{"formula": "outward migration of sulfur at Rh(100)", "case": "1.7 S nm⁻², emergence from the most stable subsurface site (2.15–4.3 Å deep) to the most stable surface site", "xc": "r2SCAN+rVV10 + harmonic transition-state theory on rescaled rev-vdW-DF2 geometries and vibrations", "remark": "not checked against measurements; the saddle leads to a state with a displaced host atom", "decadic logarithm of the 200 °C rate coefficient in s⁻¹": 9.3, "decadic logarithm of the 300 °C rate coefficient in s⁻¹": 10.0, "decadic logarithm of the 400 °C rate coefficient in s⁻¹": 10.5}
{"formula": "outward migration of H at the C54-phase TiSi2(131) surface with mixed Si/Ti termination", "case": "axes a < b < c, 1.4 H atoms/nm², from its most stable site up to 2.15 Å deep to that on the surface, no tunneling", "xc": "r2SCAN+rVV10 + harmonic transition-state theory on rescaled rev-vdW-DF2 geometries and vibrations", "remark": "not checked against measurements", "decadic logarithm of the 200 °C rate coefficient in s⁻¹": 11.4, "decadic logarithm of the 300 °C rate coefficient in s⁻¹": 11.8, "decadic logarithm of the 400 °C rate coefficient in s⁻¹": 12.0}
{"formula": "gas-phase reaction CH3CH2N(CH3)CH3 → HN(CH3)2 + C2H4", "xc": "transition-state theory on CCSD(T)//PBE0-D3(BJ) with Lindemann falloff", "remark": "the same calculation in ωB97M-V missed its lab check on main-group rates", "log10 of the first-order rate constant in s⁻¹ at 300 °C under 100 Pa of N2": -11.6}
{"formula": "F diffusion into the Si-terminated (112) surface of tetragonal MoSi2", "case": "9.7 F/nm² adlayer (8/cell), weakest-bound atom, subsurface ≤ 2.15 Å deep → 2.15–4.3 Å deep, most stable site of each range, rest on the surface", "xc": "BEEF-vdW + harmonic transition-state theory on rescaled rev-vdW-DF2 geometries and vibrations", "remark": "not checked against measurements; a whole plane shifted sideways, so it may depend on the slab's size; a lower route may have been missed", "decadic logarithm of the 200 °C rate coefficient in s⁻¹": -0.9, "decadic logarithm of the 300 °C rate coefficient in s⁻¹": 1.5, "decadic logarithm of the 400 °C rate coefficient in s⁻¹": 3.2}
{"formula": "outward diffusion of N at the Al/Ni-terminated NiAl(110) surface", "case": "the most weakly bound atom of an adsorbed layer of 5.7 N atoms/nm² (4 per cell), with the others left on the surface, from its most stable site up to 2.15 Å deep to that on the surface", "xc": "rev-vdW-DF2 + harmonic transition-state theory", "remark": "not checked against measurements", "decadic logarithm of the 200 °C rate coefficient in s⁻¹": 2.7, "decadic logarithm of the 300 °C rate coefficient in s⁻¹": 4.5, "decadic logarithm of the 400 °C rate coefficient in s⁻¹": 5.8}
{"formula": "outward diffusion of O at the Si-terminated PtSi(011) surface", "case": "axes b < a < c, 1.3 O atoms/nm², from its most stable site 2.37 to 4.73 Å deep to that up to 2.37 Å deep", "xc": "rev-vdW-DF2 + harmonic transition-state theory", "remark": "not checked against measurements", "decadic logarithm of the 200 °C rate coefficient in s⁻¹": 6.0, "decadic logarithm of the 300 °C rate coefficient in s⁻¹": 7.2, "decadic logarithm of the 400 °C rate coefficient in s⁻¹": 8.1}
{"formula": "outward migration of boron at Nb(110)", "case": "B_sub → B_ads at 1.6 atoms nm⁻², minimum-energy sites, subsurface site taken within the first 2.15 Å", "xc": "BEEF-vdW + harmonic transition-state theory on rescaled rev-vdW-DF2 geometries and vibrations", "remark": "not checked against measurements", "decadic logarithm of the 200 °C rate coefficient in s⁻¹": 3.1, "decadic logarithm of the 300 °C rate coefficient in s⁻¹": 4.8, "decadic logarithm of the 400 °C rate coefficient in s⁻¹": 6.1}
{"formula": "oxygen ingress at the (111) face of platinum", "case": "initial state: most stable surface site, final state: most stable subsurface site down to 2.15 Å, moving atom: the most weakly adsorbed of 5 O per cell (10.6 nm⁻²), others remain adsorbed", "xc": "r2SCAN+rVV10 + harmonic transition-state theory on rescaled rev-vdW-DF2 geometries and vibrations", "remark": "not checked against measurements; the layer reconstructs the surface, and other reconstructions may be lower", "decadic logarithm of the 200 °C rate coefficient in s⁻¹": -6.7, "decadic logarithm of the 300 °C rate coefficient in s⁻¹": -3.3, "decadic logarithm of the 400 °C rate coefficient in s⁻¹": -0.8}
{"formula": "amorphous SiOₓ with x = 1.75 (modelled as Si40O70)", "case": "reaction Si-Si + HCl → Si-Cl + H-Si of one molecule with one Si-Si bond, at one 2.38 Å bond picked as typical, with the attacked Si bonded to 3 O and 1 Si, and the leaving Si to 3 O and 1 Si at angles of 107°, 108° and 118° to the bond", "xc": "transition-state theory on r2SCAN+rVV10", "remark": "not checked against measurements; the glass is a bond-switching model; other bonds change too; may be several orders of magnitude too high; no tunnelling or back reaction", "common logarithm of the rate constant in s⁻¹ at T = 25 °C, given a molecule neighboring the bond": -13.5, "common logarithm of the rate per bond in s⁻¹ at sorption equilibrium with 1 bar of gas at 25 °C": -19.5}
{"formula": "migration of atomic hydrogen into the Al-terminated (001) face of θ-phase CuAl2", "case": "H coverage 1.4 atoms/nm², from the most stable subsurface site up to 2.15 Å deep to the most stable site at 2.15–5 Å depth, tunneling neglected", "xc": "BEEF-vdW + harmonic transition-state theory on rescaled rev-vdW-DF2 geometries and vibrations", "remark": "not checked against measurements", "decadic logarithm of the 200 °C rate coefficient in s⁻¹": 10.8, "decadic logarithm of the 300 °C rate coefficient in s⁻¹": 11.3, "decadic logarithm of the 400 °C rate coefficient in s⁻¹": 11.6}
{"formula": "migration of the F atom deeper into NiSi2 at its Si-terminated (111) surface", "case": "initial state: most stable surface site, final state: most stable subsurface site down to 2.58 Å, moving atom: the most weakly adsorbed of 3 F per cell (5.9 nm⁻²), others remain adsorbed", "xc": "RPBE + harmonic transition-state theory on rescaled rev-vdW-DF2 geometries and vibrations", "remark": "not checked against measurements; a whole plane shifted sideways, so it may depend on the slab's size; the saddle leads to a state with another adatom moved", "decadic logarithm of the 200 °C rate coefficient in s⁻¹": -32.9, "decadic logarithm of the 300 °C rate coefficient in s⁻¹": -25.1, "decadic logarithm of the 400 °C rate coefficient in s⁻¹": -19.6}
{"formula": "diffusion of subsurface O toward the Si-terminated ZrSi2(021) surface", "case": "axes c < a < b, the most weakly bound atom of an adsorbed layer of 4.9 O atoms/nm² (3 per cell), with the others left on the surface, from its most stable site up to 2.58 Å deep to that on the surface", "xc": "RPBE + harmonic transition-state theory on rescaled rev-vdW-DF2 geometries and vibrations", "remark": "not checked against measurements", "decadic logarithm of the 200 °C rate coefficient in s⁻¹": 5.8, "decadic logarithm of the 300 °C rate coefficient in s⁻¹": 7.1, "decadic logarithm of the 400 °C rate coefficient in s⁻¹": 7.9}
{"formula": "oxygen ingress at the (111) face of palladium", "case": "5.0 O/nm² adlayer (3/cell), weakest-bound atom, subsurface ≤ 2.15 Å deep → 2.15–4.3 Å deep, most stable site of each range, rest on the surface", "xc": "r2SCAN+rVV10 + harmonic transition-state theory on rescaled rev-vdW-DF2 geometries and vibrations", "remark": "not checked against measurements", "decadic logarithm of the 200 °C rate coefficient in s⁻¹": -5.9, "decadic logarithm of the 300 °C rate coefficient in s⁻¹": -2.6, "decadic logarithm of the 400 °C rate coefficient in s⁻¹": -0.3}
{"formula": "As2Se3 in the amorphous state", "case": "reaction As-Se + H2 → As-H + H-Se of one molecule with one As-Se bond, breaking one 2.67 Å bond, chosen for its low saddle-point energy, between an attacked As with 3 Se ligands and a leaving Se linking 2 As at an angle of 108°", "xc": "transition-state theory on r2SCAN+rVV10", "remark": "not checked against measurements; a learned potential made the glass; may be several orders of magnitude too high; no tunnelling or back reaction", "common logarithm of the rate constant in s⁻¹ at T = 25 °C, given a molecule neighboring the bond": -2.3, "common logarithm of the rate per bond in s⁻¹ at sorption equilibrium with 1 bar of gas at 25 °C": -13.9}
{"formula": "outward migration of nitrogen at Mo(100)", "case": "N_sub → N_ads between lowest-energy sites, starting depth ≤ 2.15 Å, weakest-bound of 4 adatoms per cell (5.0 nm⁻²), the rest coadsorbed", "xc": "r2SCAN+rVV10 + harmonic transition-state theory on rescaled rev-vdW-DF2 geometries and vibrations", "remark": "not checked against measurements", "decadic logarithm of the 200 °C rate coefficient in s⁻¹": 11.7, "decadic logarithm of the 300 °C rate coefficient in s⁻¹": 11.9, "decadic logarithm of the 400 °C rate coefficient in s⁻¹": 12.1}
{"formula": "Zn2SiO4 in the amorphous state", "case": "reaction Si-O + CH3OH → Si-OCH3 + H-O of one molecule with one Si-O bond, at a 1.62 Å scissile bond chosen as representative, where the attacked silicon has 4 O ligands and the leaving oxygen binds 1 Si and 2 Zn at 120° and 141° to the bond", "xc": "transition-state theory on r2SCAN+rVV10", "remark": "not checked against measurements; a learned potential made the glass; other bonds change too; may be several orders of magnitude too high; the search is unsure in glasses with a metal; includes the molecule's move from another atom, where it may react more easily; rough, as the saddle's unstable mode wasn't resolved; leaves out any barrier to the bond's final parting; no tunnelling or back reaction", "common logarithm of the rate constant in s⁻¹ at T = 25 °C, given a molecule neighboring the bond": 11.5}
{"formula": "outward diffusion of O at the ferromagnetic Co(0001) surface", "case": "most weakly bound atom of a 4.2 atoms/nm² O adlayer (2 per cell), the rest remaining adsorbed, from its most stable site at a depth of 2.15–4.3 Å to its most stable subsurface site within 2.15 Å of the surface", "xc": "r2SCAN+rVV10 + harmonic transition-state theory on rescaled rev-vdW-DF2 geometries and vibrations", "remark": "not checked against measurements; a lower route may have been missed", "decadic logarithm of the 200 °C rate coefficient in s⁻¹": -3.1, "decadic logarithm of the 300 °C rate coefficient in s⁻¹": -0.3, "decadic logarithm of the 400 °C rate coefficient in s⁻¹": 1.6}
{"formula": "Zr2Al2O7 in the amorphous state", "case": "reaction Al-O + H2 → Al-H + H-O of one molecule with one Al-O bond, for cleavage of one 1.81 Å bond chosen for its low final-state energy, with attack on Al bound to 5 O and the leaving O bridging 2 Al and 1 Zr at 104° and 136° to the cleaved bond", "xc": "transition-state theory on r2SCAN+rVV10", "remark": "not checked against measurements; a learned potential made the glass; may be several orders of magnitude too high; the search is unsure in glasses with a metal; the attacked bond doesn't fully break; no tunnelling or back reaction", "common logarithm of the rate constant in s⁻¹ at T = 25 °C, given a molecule neighboring the bond": -0.1, "common logarithm of the rate per bond in s⁻¹ at sorption equilibrium with 1 bar of gas at 25 °C": -25.0}
{"formula": "SrTiO3 in the amorphous state", "case": "reaction Ti-O + NH3 → Ti-NH2 + H-O of one molecule with one Ti-O bond, one scissile bond (1.77 Å, chosen for a low TS), attacked Ti center bound to 5 O, leaving-group O to 1 Ti and 3 Sr at 91°, 100° and 147° to the scissile bond", "xc": "transition-state theory on r2SCAN+rVV10", "remark": "not checked against measurements; a learned potential made the glass; other bonds change too; may be several orders of magnitude too high; the search is unsure in glasses with a metal; includes the molecule's move from another atom, where it may react more easily; the attacked bond doesn't fully break; no tunnelling or back reaction", "common logarithm of the rate constant in s⁻¹ at T = 25 °C, given a molecule neighboring the bond": 10.0}
{"formula": "nitrogen ingress at the (10-10) face of ruthenium", "case": "initial state: most stable surface site, final state: most stable subsurface site down to 2.15 Å, moving atom: the most weakly adsorbed of 7 N per cell (10.1 nm⁻²), others remain adsorbed", "xc": "BEEF-vdW + harmonic transition-state theory on rescaled rev-vdW-DF2 geometries and vibrations", "remark": "not checked against measurements; metastable, as a structure with two adatoms bonded lies lower; the saddle leads to a state with another adatom moved", "decadic logarithm of the 200 °C rate coefficient in s⁻¹": 4.1, "decadic logarithm of the 300 °C rate coefficient in s⁻¹": 5.7, "decadic logarithm of the 400 °C rate coefficient in s⁻¹": 6.8}
{"formula": "inward diffusion of N at the Al-terminated γ-TiAl(110) surface", "case": "indices of the four-atom cell, the most weakly bound atom of an adsorbed layer of 4.4 N atoms/nm² (3 per cell), with the others left on the surface, from its most stable site on the surface to that up to 2.15 Å deep", "xc": "BEEF-vdW + harmonic transition-state theory on rescaled rev-vdW-DF2 geometries and vibrations", "remark": "not checked against measurements; the shallow and deep sites lie at nearly one depth", "decadic logarithm of the 200 °C rate coefficient in s⁻¹": 3.8, "decadic logarithm of the 300 °C rate coefficient in s⁻¹": 5.5, "decadic logarithm of the 400 °C rate coefficient in s⁻¹": 6.6}
{"formula": "HfSiO4 in the amorphous state", "case": "reaction Hf-O + H2S → Hf-SH + H-O of one molecule with one Hf-O bond, reaction at one typical 2.07 Å bond, where the attacked Hf has 6 O ligands and the departing O binds 1 Si and 2 Hf at 100° and 141° to that bond", "xc": "transition-state theory on r2SCAN+rVV10", "remark": "not checked against measurements; a learned potential made the glass; may be several orders of magnitude too high; the search is unsure in glasses with a metal; the attacked bond doesn't fully break; no tunnelling or back reaction", "common logarithm of the rate constant in s⁻¹ at T = 25 °C, given a molecule neighboring the bond": 3.7, "common logarithm of the rate per bond in s⁻¹ at sorption equilibrium with 1 bar of gas at 25 °C": -26.3}
{"formula": "near-surface diffusion of N deeper into Si/Ti-terminated TiSi(210)", "case": "axes b < c < a, 1.0 N atoms/nm², from its most stable site on the surface to that up to 2.15 Å deep", "xc": "rev-vdW-DF2 + harmonic transition-state theory", "remark": "not checked against measurements; a lower route may have been missed", "decadic logarithm of the 200 °C rate coefficient in s⁻¹": 1.3, "decadic logarithm of the 300 °C rate coefficient in s⁻¹": 3.4, "decadic logarithm of the 400 °C rate coefficient in s⁻¹": 4.8}
{"formula": "outward diffusion of O at the Sc-terminated ScSi(010) surface", "case": "axes c < a < b, 1.7 O atoms/nm², from its most stable site up to 2.15 Å deep to that on the surface", "xc": "rev-vdW-DF2 + harmonic transition-state theory", "remark": "not checked against measurements; run without spin, though it may be magnetic", "decadic logarithm of the 200 °C rate coefficient in s⁻¹": -1.2, "decadic logarithm of the 300 °C rate coefficient in s⁻¹": 1.2, "decadic logarithm of the 400 °C rate coefficient in s⁻¹": 3.0}
{"formula": "hydrogenated amorphous silicon, with 10% H (modelled as H12Si108)", "case": "reaction Si-Si + HCl → Si-Cl + H-Si of one molecule with one Si-Si bond, at one 2.33 Å bond picked for a low transition state, with the attacked Si bonded to 4 Si, and the leaving Si to 4 Si at angles of 89°, 111° and 134° to the bond", "xc": "transition-state theory on r2SCAN+rVV10", "remark": "not checked against measurements; a learned potential made the glass; other bonds change too; may be several orders of magnitude too high; no tunnelling or back reaction", "common logarithm of the rate constant in s⁻¹ at T = 25 °C, given a molecule neighboring the bond": 3.1}
{"formula": "Nb2O5 in the amorphous state", "case": "reaction Nb-O + HF → Nb-F + H-O of one molecule with one Nb-O bond, attack on Nb bonded to 6 O, cleaving one typical 2 Å bond to O that bridges 2 Nb at 163°", "xc": "transition-state theory on r2SCAN+rVV10", "remark": "not checked against measurements; a learned potential made the glass; other bonds change too; the search is unsure in glasses with a metal; includes the molecule's move from another atom, where it may react more easily; the attacked bond doesn't fully break; no tunnelling or back reaction", "common logarithm of the rate constant in s⁻¹ at T = 400 °C, given a molecule neighboring the bond": 5.1, "common logarithm of the rate constant in s⁻¹ at T = 900 °C, given a molecule neighboring the bond": 8.4}
{"formula": "Al3O3N in the amorphous state", "case": "reaction Al-N + NH3 → Al-NH2 + H-N of one molecule with one Al-N bond, at one 1.88 Å bond picked for a low transition state and for a low product, with the attacked Al bonded to 4 O and 1 N, and the leaving N to 4 Al at angles of 89°, 109° and 110° to the bond", "xc": "transition-state theory on r2SCAN+rVV10", "remark": "not checked against measurements; a learned potential made the glass; other bonds change too; the search is unsure in glasses with a metal; includes the molecule's move from another atom, where it may react more easily; the attacked bond doesn't fully break; no tunnelling or back reaction", "common logarithm of the rate constant in s⁻¹ at T = 400 °C, given a molecule neighboring the bond": 7.5, "common logarithm of the rate constant in s⁻¹ at T = 900 °C, given a molecule neighboring the bond": 9.9}
{"formula": "migration of the S atom deeper into TaSi2 at its Si-terminated (10-12) surface", "case": "from the most stable adsorbed state of S to its most stable absorbed state at depth ≤ 2.15 Å, at 1.0 atoms/nm²", "xc": "BEEF-vdW + harmonic transition-state theory on rescaled rev-vdW-DF2 geometries and vibrations", "remark": "not checked against measurements; a lower route may have been missed", "decadic logarithm of the 200 °C rate coefficient in s⁻¹": -52.8, "decadic logarithm of the 300 °C rate coefficient in s⁻¹": -41.4, "decadic logarithm of the 400 °C rate coefficient in s⁻¹": -33.3}
{"formula": "La2Hf2O7 in the amorphous state", "case": "reaction Hf-O + H2 → Hf-H + H-O of one molecule with one Hf-O bond, one scissile bond (1.98 Å, chosen for a low TS), attacked Hf center bound to 6 O, leaving-group O to 1 Hf and 2 La at 106° and 128° to the scissile bond", "xc": "transition-state theory on r2SCAN+rVV10", "remark": "not checked against measurements; a learned potential made the glass; other bonds change too; may be several orders of magnitude too high; the search is unsure in glasses with a metal; rough, as the saddle's unstable mode wasn't resolved; the attacked bond doesn't fully break; no tunnelling or back reaction", "common logarithm of the rate constant in s⁻¹ at T = 25 °C, given a molecule neighboring the bond": 1.1}
{"formula": "non-crystalline SiO2 with 1 mol of OH per 6 mol of Si (simulation cell Si36O75H6)", "case": "reaction Si-O + CH3OH → Si-OCH3 + H-O of one molecule with one Si-O bond, attack on Si bonded to 4 O, cleaving one typical 1.64 Å bond to O that bridges 2 Si at 132°", "xc": "transition-state theory on r2SCAN+rVV10", "remark": "not checked against measurements; the glass is a bond-switching model; may be several orders of magnitude too high; leaves out any barrier to the bond's final parting; no tunnelling or back reaction", "common logarithm of the rate constant in s⁻¹ at T = 25 °C, given a molecule neighboring the bond": -21.8}
{"formula": "Ta3N5 in the amorphous state", "case": "reaction Ta-N + H2 → Ta-H + H-N of one molecule with one Ta-N bond, at one 2.2 Å bond chosen for a low-lying TS, where the attacked Ta has 6 N neighbors and the leaving N has 4 Ta, at 96°, 98° and 160° to the bond", "xc": "transition-state theory on r2SCAN+rVV10", "remark": "not checked against measurements; a learned potential made the glass; may be several orders of magnitude too high; the search is unsure in glasses with a metal; the attacked bond doesn't fully break; no tunnelling or back reaction", "common logarithm of the rate constant in s⁻¹ at T = 25 °C, given a molecule neighboring the bond": 7.0, "common logarithm of the rate per bond in s⁻¹ at sorption equilibrium with 1 bar of gas at 25 °C": -8.6}
{"formula": "inward diffusion of F at the Co/Si-terminated CoSi2(110) surface", "case": "the most weakly bound atom of an adsorbed layer of 4.9 F atoms/nm² (4 per cell), with the others left on the surface, from its most stable site up to 2.15 Å deep to that 2.15 to 4.3 Å deep", "xc": "BEEF-vdW + harmonic transition-state theory on rescaled rev-vdW-DF2 geometries and vibrations", "remark": "not checked against measurements; metastable, as a structure with a displaced host atom lies over 1 eV lower", "decadic logarithm of the 200 °C rate coefficient in s⁻¹": 8.0, "decadic logarithm of the 300 °C rate coefficient in s⁻¹": 8.9, "decadic logarithm of the 400 °C rate coefficient in s⁻¹": 9.6}